DFT results

We ran PBEsol on FeNaP (P4/nmm) and found that its electronic density of states near the Fermi level (within about 0.2 eV) is 0.401 states/eV per atom.

We ran HSE06 on Ba2SnBi2 (Cmc21) and found that its computed smallest valence-to-conduction band gap at the same k-point is 0.599 eV.

When a lutetium substitutional on platinum (Lu_Pt) in 1T-PtSe2 (1 out of 9) is calculated with SevenNet-0 (machine-learned potential) (remark: doubtful: it includes the strain energy of another functional's geometry), the substitution energy E_sub is -2.58 eV.

We ran LDA on the (010) ZnBeSe2 surface (Pmn21) (thickness t = 7.6 Å) (remark: doubtful: it includes the strain energy of another functional's geometry) and found that its γ_surf is 0.56 J m⁻².

We ran HSE06 on a chlorine substitutional on oxygen (Cl_O) (site 1 of 2) in TaCa2Na3O6 (Fddd) (1 out of 12) and found that its substitution energy E_sub is 4.03 eV.

When a bromine substitutional on iodine (Br_I) in a sheet of NbO2I (12.5% Br substitution) is calculated with PBEsol (remark: doubtful), the ionization potential is 5.79 eV.

We ran PET-OMat-S (machine-learned potential) on the (001) SnVS4 surface (P21/c) (thickness t = 6.2 Å) and found that its γ_surf is 0.14 J m⁻².

When B4As3P (P63mc) is calculated with HSE06, the mixing enthalpy with respect to P63mc BP and P63mc BAs is 6.083 meV atom⁻¹.

When a substitutional bismuth impurity (Bi_Ti) (11-fold site) in omega-phase Ti (1 out of 36) is calculated with LDA (remark: doubtful: it includes the strain energy of another functional's geometry), the substitution energy E_sub is 0.25 eV.

We ran LDA on Ga3Al2N3As2 (C2) (remark: doubtful: it includes the strain energy of another functional's geometry) and found that its mixing enthalpy with respect to C2 Ga5N3As2 and C2 Al5N3As2 is 25.58 meV atom⁻¹.

When the (11-20) Al2CuNi surface (R3m) (thickness t = 6.8 Å) is calculated with r²SCAN+rVV10, the γ_surf is 1.63 J m⁻².

When Al2La3O7 (I4/mmm) is calculated with BEEF-vdW, the electronic density of states near the Fermi level (within about 0.4 eV) is 0.528 states/eV per atom.

We ran PBEsol on AlCrTiC (P-6m2) and found that its electronic density of states near the Fermi level (within about 0.4 eV) is 0.693 states/eV per atom.

We ran HSE03 on a gallium substitutional on zinc (Ga_Zn) (3-fold site) in Zn5PdSr2 (P21/m) (1 out of 20) and found that its electronic density of states near the Fermi level (within about 0.4 eV) is 0.428 states/eV per atom.

We ran LDA on a sheet of NbMoSe4 (C2/m) (2 layers) and found that its electronic density of states near the Fermi level (within about 0.2 eV) is 0.612 states/eV per atom.

When a neutral native nitrogen interstitial (N_i) in CeBaN2 (P63/mmc) (32 atoms per supercell) is calculated with r2SCAN, the computed width of the largest electronic gap close to EF is 0.503 eV and the computed energy separation between the highest filled and lowest empty states is 0.000 eV.